Within PBEsol, orthorhombic Sr2PtPd3Si4 (C222, #21) is found to have a density of states within about 0.4 eV of the Fermi level of 0.471 states/eV per atom. triclinic ordered Hg0.5Zn0.5S0.25Te0.75 (P1, #1) was studied in PET-OMat-S+D3(BJ) (machine-learned potential), where its volume equals 29.2 Å³/atom. Within r2SCAN, a (010) surface slab of MnFe6Al5 (approximately 12 Å thick, {110} in cubic notation, with magnesium replacing the outermost aluminum) (remark: doubtful) is found to have a work function of 3.73 eV. Within r2SCAN+D3(BJ), tetragonal Ca3Mg2Ag (P4/mmm, #123) is found to have a formation energy of -0.13 eV/atom. Within PBEsol, Va_Sb× (site 2 of 2) in trigonal Ga3PSb2 (P3m1, #156) (24-atom simulation cell, with respect to the elemental phases) is found to have a formation energy of 2.26 eV. Within r2SCAN, the (101) facet of tetragonal Ru2CoAl3 (P4/mmm, #123) (11.1-Å-thick slab) (remark: doubtful: it includes the strain energy of another functional's geometry) is found to have a surface energy of 2.73 J/m2. Within BEEF-vdW, the (010) surface of CuInGa3 (P21/m) (3.9 Å film) (remark: doubtful) is found to have a density of states within about 0.2 eV of the Fermi level of 0.344 states/eV per atom. tetragonal CuAgTlAlS4 (I-4, #82) was studied in r2SCAN, where its mean electron effective mass equals 0.12 m_e. Within PBEsol, the (100) facet of tetragonal Ag2CuSbTe4 (I-42m, #121) (12.4-Å-thick slab) is found to have a surface energy of 0.41 J/m2. Within vdW-DF3-opt1, Nb4Cr4Sn (Imm2) is found to have a density of states within about 0.4 eV of the Fermi level of 0.912 states/eV per atom. Within r2SCAN, hexagonal Ag3Al (P-6m2, #187) (remark: doubtful) is found to have a mean Fermi velocity of 11.88 10⁵ m/s. Within r2SCAN, the (110) facet of tetragonal TiVC (I4_1md, #109) (8.5-Å-thick slab) is found to have a surface energy of 2.21 J/m2. Nb_Hf in monoclinic NaBiHf2O6 (C2/m, #12) (1 out of 6) was studied in HISS (remark: doubtful), where its calculated widest gap near the Fermi level equals 2.761 eV. Va_I× (2-fold site) in monoclinic AlBrI2 (Cm, #8) (supercell of 36 atoms) was studied in r2SCAN+D4, where its net spin moment of the cell equals 1 μB and its largest spin moment on one atom equals 0.124 μB. monoclinic AgGa2Al5 (C2/m, #12) was studied in r2SCAN+D4+SOC, where its density of states within about 0.4 eV of the Fermi level equals 0.327 states/eV per atom. In_Al (site 1 of 3) in orthorhombic Hf2CoAl8 (Cmmm, #65) (1 out of 24) was studied in r2SCAN, where its lattice constant a equals 5.775 Å, its lattice constant b equals 5.791 Å, its lattice constant c equals 10.74 Å, its mean distance from the doped site to its 12 nearest neighbours equals 2.933 Å and its change in volume per atom equals 1.287 %.